DFT results

Formula & Symmetry & Functional & Remark & Result \\
\hline
Ti$_5$MoCo$_4$ & #123 & EAM (force field) & - & shear modulus (Hill average) 44.90 GPa; Young's modulus (Hill average) 121.2 GPa; elastic constant C11 155.8 GPa; elastic constant C12 123.8 GPa; elastic constant C13 123.6 GPa; elastic constant C33 155.7 GPa \\
KAuSe$_2$O$_8$ & #2 & GGA-PBEsol & - & shear modulus (Hill average) 5.64 GPa; Young's modulus (Hill average) 14.48 GPa; Poisson's ratio (Hill average) 0.283; longitudinal speed of sound in a polycrystal 2.188 km/s; transverse speed of sound in a polycrystal 1.203 km/s \\
Cu$_5$Pb & #155 & SevenNet-0 (machine-learned potential) & - & shear modulus (Hill average) 17.67 GPa; Young's modulus (Hill average) 50.17 GPa; elastic constant C11 120.5 GPa; elastic constant C12 97.57 GPa; elastic constant C13 88.27 GPa; elastic constant C33 150.3 GPa \\
Sn$_4$GeSi$_3$ & #8 & GGA-PBEsol & - & shear modulus (Hill average) 36.98 GPa; Young's modulus (Hill average) 91.89 GPa; highest zone-centre vibration of the computed cell 342.9 cm⁻¹; energy of mixing from Ge5Si3 and Sn5Si3 in the Cm structure 9.982 meV/atom; Poisson's ratio (Hill average) 0.243; Vickers hardness (empirical estimate) 5.583 GPa \\
TiCuIn & #194 & MACE-MPA-0 (machine-learned potential) & - & shear modulus (Hill average) 49.21 GPa; Young's modulus (Hill average) 126.4 GPa; elastic constant C11 189.3 GPa; elastic constant C12 82.68 GPa; elastic constant C13 57.22 GPa; elastic constant C33 130.7 GPa \\
MgYPt2 & Fm-3m & PET-OMAD-S (machine-learned potential) & - & shear modulus (Hill average) 20.68 GPa; Young's modulus (Hill average) 58.53 GPa; elastic constant C11 128.5 GPa; elastic constant C12 108.8 GPa; elastic constant C44 33.77 GPa; Poisson's ratio (Hill average) 0.415 \\
Ga$_2$Al$_3$Bi$_5$ & #119 & PET-OMat-S+D3(BJ) (machine-learned potential) & - & shear modulus (Hill average) 20.57 GPa; Young's modulus (Hill average) 52.96 GPa; elastic constant C11 74.00 GPa; elastic constant C12 18.35 GPa; elastic constant C13 32.62 GPa; elastic constant C33 58.73 GPa \\
CaSiGeO5 & C2/c & GGA-PBEsol & - & shear modulus (Hill average) 60.48 GPa; Young's modulus (Hill average) 159.3 GPa; highest zone-centre vibration of the computed cell 956.7 cm⁻¹; energy of mixing from CaGe2O5 and CaSi2O5 in the C2/c structure -29.33 meV/atom; Poisson's ratio (Hill average) 0.317; longitudinal speed of sound in a polycrystal 7.311 km/s \\
Ru$_3$Si$_2$ & #164 & PET-OMAD-S (machine-learned potential) & - & shear modulus (Hill average) 68.30 GPa; Young's modulus (Hill average) 185.5 GPa; elastic constant C11 337.0 GPa; elastic constant C12 186.1 GPa; elastic constant C13 153.2 GPa; elastic constant C33 311.4 GPa \\
Ba$_2$MgF$_6$ & #139 & PBEsol+D3 & - & shear modulus (Hill average) 39.24 GPa; Young's modulus (Hill average) 99.19 GPa; elastic constant C11 143.3 GPa; elastic constant C12 35.75 GPa; elastic constant C13 47.92 GPa \\
BaZn$_2$GaGe & #119 & PET-MAD-S 1.6 (machine-learned potential) & - & shear modulus (Hill average) 9.02 GPa; Young's modulus (Hill average) 25.59 GPa; elastic constant C11 85.05 GPa; elastic constant C12 27.65 GPa; elastic constant C13 40.81 GPa; elastic constant C33 88.38 GPa \\
LaMnGa & #129 & HSE & not the ground state; doubtful & shear modulus (Hill average) 30.77 GPa; Young's modulus (Hill average) 77.73 GPa; elastic constant C11 103.6 GPa; elastic constant C12 15.03 GPa; elastic constant C13 42.98 GPa; elastic constant C33 83.22 GPa \\
CuZnIn2 & P63/mmc & PET-OMAD-S (machine-learned potential) & - & shear modulus (Hill average) 7.43 GPa; Young's modulus (Hill average) 21.43 GPa; elastic constant C11 101.1 GPa; elastic constant C12 65.66 GPa; elastic constant C13 45.70 GPa; elastic constant C33 63.36 GPa \\
Zr3CN & R-3 & SevenNet-l3i5 (machine-learned potential) & - & shear modulus (Hill average) 66.85 GPa; Young's modulus (Hill average) 178.6 GPa; elastic constant C11 263.1 GPa; elastic constant C12 132.3 GPa; elastic constant C13 142.8 GPa; elastic constant C33 272.6 GPa \\
Nb5Ni & P4/mmm & PET-OMat-S (machine-learned potential) & - & shear modulus (Hill average) 22.68 GPa; Young's modulus (Hill average) 65.24 GPa; elastic constant C11 219.4 GPa; elastic constant C12 169.5 GPa; elastic constant C13 141.3 GPa; elastic constant C33 236.8 GPa \\
WIr$_2$Si$_2$ & #164 & PET-MAD-S 1.6 (machine-learned potential) & doubtful: it relaxed to a cell whose proportions differ from the given one's by over 8% & shear modulus (Hill average) 32.96 GPa; Young's modulus (Hill average) 93.89 GPa; elastic constant C11 252.4 GPa; elastic constant C12 222.6 GPa; elastic constant C13 186.9 GPa; elastic constant C33 209.1 GPa \\
Cs3PS3 & R3m & GGA-PBEsol & - & shear modulus (Hill average) 7.58 GPa; Young's modulus (Hill average) 19.46 GPa; elastic constant C11 20.43 GPa; elastic constant C12 5.71 GPa; elastic constant C13 12.90 GPa \\
BaZnGa$_3$ & #119 & PET-MAD-S 1.6 (machine-learned potential) & - & shear modulus (Hill average) 34.20 GPa; Young's modulus (Hill average) 83.34 GPa; elastic constant C11 92.13 GPa; elastic constant C12 22.81 GPa; elastic constant C13 32.99 GPa; elastic constant C33 82.24 GPa \\
In$_4$PSb$_3$ & #38 & PET-OMAD-S (machine-learned potential) & - & shear modulus (Hill average) 20.54 GPa; Young's modulus (Hill average) 53.80 GPa; Poisson's ratio (Hill average) 0.310; Vickers hardness (empirical estimate) 3.101 GPa; longitudinal speed of sound in a polycrystal 3.671 km/s; transverse speed of sound in a polycrystal 1.927 km/s \\
BaAl$_2$SiSn & #156 & PET-OMAD-S (machine-learned potential) & - & shear modulus (Hill average) 13.55 GPa; Young's modulus (Hill average) 37.05 GPa; elastic constant C11 72.68 GPa; elastic constant C12 30.57 GPa; elastic constant C13 34.52 GPa; elastic constant C33 74.30 GPa \\
Ti$_3$Mo$_2$Ni & #123 & PET-OMat-S (machine-learned potential) & - & shear modulus (Hill average) 21.36 GPa; Young's modulus (Hill average) 61.33 GPa; elastic constant C11 214.0 GPa; elastic constant C12 149.1 GPa; elastic constant C13 116.7 GPa; elastic constant C33 234.6 GPa \\
Zn$_4$SeTe$_3$ & #156 & PET-OMat-S (machine-learned potential) & - & shear modulus (Hill average) 21.19 GPa; Young's modulus (Hill average) 54.93 GPa; elastic constant C11 75.20 GPa; elastic constant C12 34.74 GPa; elastic constant C13 23.70 GPa; elastic constant C33 89.30 GPa \\
Ag4Hg2Si2Te5Se3 & P1 & MACE-MPA-0 (machine-learned potential) & - & shear modulus (Hill average) 11.18 GPa; Young's modulus (Hill average) 30.36 GPa; highest zone-centre vibration of the computed cell 351.9 cm⁻¹; energy of mixing from Ag2HgSiTe4 and Ag2HgSiSe4 in the Pmn21 structure 8.314 meV/atom; Poisson's ratio (Hill average) 0.358; longitudinal speed of sound in a polycrystal 2.898 km/s \\
ScAg2In4 & P4/mmm & PET-MAD-S 1.6 (machine-learned potential) & - & shear modulus (Hill average) 23.01 GPa; Young's modulus (Hill average) 61.32 GPa; elastic constant C11 95.52 GPa; elastic constant C12 33.76 GPa; elastic constant C13 51.40 GPa; elastic constant C33 85.18 GPa \\
Hf$_3$WC$_4$ & #221 & PET-OMAD-S (machine-learned potential) & - & shear modulus (Hill average) 169.8 GPa; Young's modulus (Hill average) 417.4 GPa; elastic constant C11 564.2 GPa; elastic constant C12 102.6 GPa; elastic constant C44 138.1 GPa; Poisson's ratio (Hill average) 0.229 \\
Ca$_4$Au$_4$As$_3$P & #8 & PET-OMat-S+D3(BJ) (machine-learned potential) & - & shear modulus (Hill average) 35.28 GPa; Young's modulus (Hill average) 90.30 GPa; highest zone-centre vibration of the computed cell 288.3 cm⁻¹; energy of mixing from CaAuAs and CaAuP in the P63mc structure 4.241 meV/atom; Poisson's ratio (Hill average) 0.280; longitudinal speed of sound in a polycrystal 3.833 km/s \\
LiIrSe2 & P-3m1 & GGA-PBEsol & - & shear modulus (Hill average) 40.85 GPa; Young's modulus (Hill average) 102.0 GPa; elastic constant C11 174.2 GPa; elastic constant C12 58.63 GPa; elastic constant C13 36.99 GPa \\
RbKNa4H6 & C2/m & MACE-MPA-0 (machine-learned potential) & - & shear modulus (Hill average) 10.04 GPa; Young's modulus (Hill average) 24.95 GPa; highest zone-centre vibration of the computed cell 926.2 cm⁻¹; energy of mixing from KNa2H3 and RbNa2H3 in the Immm structure 2.828 meV/atom; Poisson's ratio (Hill average) 0.242; longitudinal speed of sound in a polycrystal 4.134 km/s \\
BaPbBO$_3$Br & #143 & SevenNet-0 (machine-learned potential) & - & shear modulus (Hill average) 9.21 GPa; Young's modulus (Hill average) 24.02 GPa; highest zone-centre vibration of the computed cell 1161 cm⁻¹; Poisson's ratio (Hill average) 0.303; longitudinal speed of sound in a polycrystal 2.609 km/s; transverse speed of sound in a polycrystal 1.387 km/s \\
PbAg$_2$Se$_2$ & #164 & vdW-DF2 & - & shear modulus (Hill average) 12.72 GPa; Young's modulus (Hill average) 34.62 GPa; elastic constant C11 57.97 GPa; elastic constant C12 31.41 GPa; elastic constant C13 32.64 GPa \\
MgCu$_2$SiS$_2$Te$_2$ & #5 & GGA-PBEsol & - & shear modulus (Hill average) 24.10 GPa; Young's modulus (Hill average) 64.52 GPa; highest zone-centre vibration of the computed cell 460.0 cm⁻¹; Poisson's ratio (Hill average) 0.339; longitudinal speed of sound in a polycrystal 4.613 km/s; transverse speed of sound in a polycrystal 2.279 km/s \\
Fr$_3$AtI$_2$Br$_3$Cl$_3$ & #8 & GGA-PBEsol & - & shear modulus (Hill average) 5.55 GPa; Young's modulus (Hill average) 14.26 GPa; highest zone-centre vibration of the computed cell 239.6 cm⁻¹; energy of mixing from FrIBrCl and FrAtBrCl in the R3m structure 0.039 meV/atom; Poisson's ratio (Hill average) 0.285; longitudinal speed of sound in a polycrystal 1.851 km/s \\